Computed values

derived from the filling of voids (a learned potential's choice of filling) predicts that GeV2O6 (#2) has a Li intercalation capacity of 97 mAh/g.
r²SCAN+U predicts that GeV2MoO10 (#2) has a Li intercalation capacity of 61 mAh/g.
r²SCAN+U gives FeAsO4·H2O (#15) (element: Li) a Li intercalation capacity of 62 mAh/g.
r²SCAN+U gives ferric arsenate (#152) (element: Li) a Li intercalation capacity of 133 mAh/g.